Calculated properties

r²SCAN predicts that a neutral O vacancy in SrPd3O6 in Cmmm has a vacancy-induced Δμ_tot of 0.00 μ_B.
r²SCAN gives LaPd2Cu in Pnma, orthorhombic an elongation of the equilibrium crystal shape of 1.08, a flatness of the Wulff construction of 1.02, a proportion of the equilibrium particle surface occupied by the dominant facet type of 17 %, an average surface energy γ_avg of the Wulff particle of 1.225 J/m^2, a 5 nm particle formation energy of -0.466 eV/atom and a sphericity of the Wulff shape of 0.97.
r²SCAN gives ordered In0.875Ga0.125AsF6 in R-3, rhombohedral a magnetic moment per atom of 0.00 μ_B/atom.
r²SCAN gives CuAl(SO4)2(001) in C2/m, monoclinic a surface formation energy of 0.43 J/m^2.
GGA-PBEsol gives ZrCuGe(210) in Pnma, orthorhombic a workfunction of 4.28 eV.
r²SCAN predicts that TaCoB2 in Pnma has a ΔE_f of -0.61 eV/atom.
HSE predicts that Rb4HgSe3 in Cc, monoclinic has a theoretical smallest valence-to-conduction band separation at the same k-point of 2.49 eV.
r²SCAN, harmonic gives Hf2SiC in P6_3/mmc, hexagonal a softest optical mode frequency at the Γ point (r2SCAN, negative for an unstable mode) of 64 cm⁻¹, an ω_max(Γ) (r2SCAN, no LO-TO splitting) of 579 cm⁻¹, a lowest phonon frequency at cell-doubling wave vectors from r2SCAN (negative values denote imaginary modes) of 42 cm⁻¹, a phonon ω_min (r2SCAN, negative if imaginary, else 0) of 0 cm⁻¹, a maximum phonon energy ħω_max (r²SCAN) of 633 cm⁻¹ and a r²SCAN mean phonon frequency of 278 cm⁻¹.
r²SCAN predicts that Zn2GaV3O11 in P-1, triclinic has a volume per atom of 12.0 Å3/atom.
r²SCAN predicts that MnGa4(110) in Im-3m, cubic (remark: on (110), O next to Ga, H to Ga and Mn) has a r2SCAN activation energy for dissociation of adsorbed H2O of 0.82 eV, an E_a(H2O(g) dissociative adsorption, r2SCAN) of 0.47 eV and an energy of the H2O dissociation transition state with the r2SCAN functional of 0.47 eV.
r²SCAN predicts that a neutral vacancy on the Mg sublattice (VMg) in MgIrGe in Pnma, orthorhombic (Mg-rich growth conditions) has a defect formation enthalpy ΔH_f of 1.76 eV.
r²SCAN predicts that MgAg6Al3 in P2_1/m, monoclinic has a volume per atom of 16.7 Å3/atom.